crystal, case, functional, remark, result
gaseous Rh(CO)(CNMe), name: carbonyl(methyl isocyanide)rhodium, ωB97M-V without VV10//ωB97X-D3(BJ), not checked against measurements, mean static electronic polarizability volume α′ 14.7 Å^3
isolated Ru⁰–In⁰ atom pair, "lowest-lying state found, rV(r)/(Z_1Z_2) in atomic units", scalar-relativistic r2SCAN, not checked against measurements, screening function at an interatomic distance of 2.4 Å -0.000140
non-crystalline HfO2 with 6.7 surface OH groups per square nanometer, "reaction [CHO2]* + HfCl4 → Cl* + [CHO2]HfCl3* at a full inhibitor layer of HCOOH (bound by HCOOH + OH* → CHO2* + H2O; 6.7 per nm²), less one molecule per cell,, 1.19 nm² surface unit cell", HSE06-D3(BJ)//r2SCAN+rVV10, not checked against measurements; in the adsorbed product the ligand only bridges to the surface; one patch of a glass that a learned potential made; other bonds change too, ΔEr for forming the adsorbed products from the non-interacting reactants -1.35 eV
a shorted capacitor of wurtzite GaN (0001) between Re(0001) electrodes, "8 cation planes thick, hcp Re strained to fit the film, abrupt single-domain model", PBEsol on r2SCAN+rVV10 geometries, "the same calculation in HSE06 missed its lab check; a band edge may be pinned at the Fermi level; in GaN, electron barriers came out too high and hole barriers too low", Schottky barrier for electrons ΦBn (P away from the contact) 0.10 eV; Schottky barrier for electrons ΦBn (P toward the contact) 0.97 eV; depth of the valence-band maximum below the electrode Fermi level (P away from the interface) 1.79 eV; p-type Schottky barrier with polarisation pointing towards the interface 0.92 eV